Computed values

Formula  System  Theory  Largest ²⁵Mg chemical shielding span Ω [ppm]
chalcopyrite magnesium germanium phosphide  element: Mg  an NMR calculation (GIPAW in PBEsol)  14.3